Simulation summary

According to DFT (PBEsol), the band of the O-H stretch of hydrogen-bonded OH bonded to Si (the 2nd highest in wavenumber of 3 such; one mode per cell) at the reacting site before the step O-H* + (O)2Hf(NEtMe)2* → (O)3Hf(NEtMe)* + HNEtMe (earlier: Hf(NEtMe)4 binds at O-H and loses NEtMe as HNEtMe, then the grafted group loses NEtMe as HNEtMe to another O-H) on SiO2 (amorphous, surface OH: 4.1 nm⁻²) (1.5 nm² cell) (remark: such values missed their lab check in r2SCAN+rVV10; one small patch, and a learned potential made the glass) has a harmonic wavenumber of 3346 cm-1.